Simulation summary

## rhombohedral In3Se (R-3m, #166)
PET-MAD-S 1.6 (machine-learned potential) results
heat of formation: -0.25 eV atom⁻¹

## tetragonal Zr10AlSnSb4 (I422, #97)
r²SCAN+SOC results
heat of formation: -0.77 eV atom⁻¹

## orthorhombic SrMgAu (Pnma, #62)
BEEF-vdW results
remark: doubtful: it includes the strain energy of another functional's geometry
heat of formation: -0.60 eV atom⁻¹

## monoclinic Y7In2Se3 (C2/m, #12)
mBEEF results
remark: doubtful: it includes the strain energy of another functional's geometry
heat of formation: -1.05 eV atom⁻¹

## orthorhombic ordered Hg0.75Zn0.25Se0.25Te0.75 (Pmm2, #25)
hybrid DFT (HSE06) results
heat of formation: -0.36 eV atom⁻¹

## tetragonal Ta5Nb4Pd (P4/mmm, #123)
rev-vdW-DF2 results
remark: doubtful: it includes the strain energy of another functional's geometry
heat of formation: -0.06 eV atom⁻¹

## orthorhombic Ag2SiSeTe2 (Cmc21, #36)
DFT (PBEsol) results
heat of formation: -0.07 eV atom⁻¹

## rhombohedral Ta4Nb2Al7 (R3m, #160)
SevenNet-l3i5 (machine-learned potential) results
heat of formation: -0.29 eV atom⁻¹

## RbLi2AcBiSb (C2/m)
DFT (PBEsol) results
heat of formation: -0.74 eV atom⁻¹

## monoclinic Zr3Cu4Al2 (C2/m, #12)
DFT-LDA results
remark: doubtful: it includes the strain energy of another functional's geometry
heat of formation: -0.27 eV atom⁻¹

## tetragonal Ta4AlGe (I422, #97)
SOGGA results
remark: doubtful: it includes the strain energy of another functional's geometry
heat of formation: -0.29 eV atom⁻¹

## AlGa3Se6 (Cm)
DFT (PBEsol) results
heat of formation: -0.61 eV atom⁻¹

## Cr3Si-type V3Pt
DFT (r2SCAN) results
heat of formation: -0.48 eV atom⁻¹

## monoclinic Hf3S2Se3Te (Cm, #8)
PET-OMAD-S (machine-learned potential) results
remark: doubtful: it includes the strain energy of another functional's geometry
heat of formation: -1.33 eV atom⁻¹

## orthorhombic ordered Cu2Zn0.5Cd0.5GeSe4 (Amm2, #38)
DFT (PBEsol) results
heat of formation: -0.32 eV atom⁻¹

## hexagonal Zr2Ta3Ir (P63/mmc, #194)
MACE-MPA-0 (machine-learned potential) results
heat of formation: -0.30 eV atom⁻¹

## GaAl2P2Sb (Cm)
r²SCAN+SOC results
heat of formation: -0.48 eV atom⁻¹

## monoclinic ordered Cd0.5Zn0.5GeO3 (C2/c, #15)
SevenNet-0 (machine-learned potential) results
heat of formation: -1.55 eV atom⁻¹

## rhombohedral ordered Hf0.25Zr0.75Se2 (R-3m, #166)
HSE06+D3(BJ) results
heat of formation: -1.53 eV atom⁻¹

## monoclinic Zr2TiN2 (C2/m, #12)
DFT (PBEsol) results
heat of formation: -1.66 eV atom⁻¹

## TaNb2Mo3 (Amm2)
PET-OMAD-S (machine-learned potential) results
heat of formation: -0.08 eV atom⁻¹

## monoclinic Sr2AuN (P21/m, #11)
hybrid DFT (HSE06) results
remark: doubtful: it includes the strain energy of another functional's geometry
heat of formation: -0.56 eV atom⁻¹

## LaNb2O6 (C2/m)
DFT (PBEsol) results
heat of formation: -2.96 eV atom⁻¹

## monoclinic Sr2GeO4 (P21/c, #14)
DFT-LDA results
remark: doubtful: it includes the strain energy of another functional's geometry
heat of formation: -2.84 eV atom⁻¹